| Compound | Case | Functional | Remark | Shortest bond from adsorbate Ga to surface O [angstrom] | Maximum change in Ga–C bond length upon adsorption [angstrom] |
|---|---|---|---|---|---|
| GaMe3 adsorbed on amorphous SiO2 with 4.1 OH per nm² | molecular adsorption, coverage 0.69 nm⁻² | r²SCAN+rVV10 | one small patch, and a learned potential made the glass; the surface is metastable, as it has a lower form | 2.28 | 0.019 |
| GaEt3 adsorbed on hydroxylated wurtzite ZnO(10-10), with 3.0 terminal OH, 3.0 bridging OH and 3.0 H2O per nm² | molecular adsorption, coverage 0.75 nm⁻² | r²SCAN+rVV10 | - | 2.06 | 0.041 |